Calculated properties

Sb2O5 (space group #14), (100) plane strained biaxially by +0.8% by HSE06 => theoretical band gap 1.82 eV; vs expt.: Sb2O5 (phase not stated): band gap 3.0 eV (anodic passive film on the metal)